Computed values

We ran GGA-PBE on monoclinic InGaSTe [C2] and found that its mean Ga–neighbor distance (2 nearest neighbors) is 2.572 angstrom.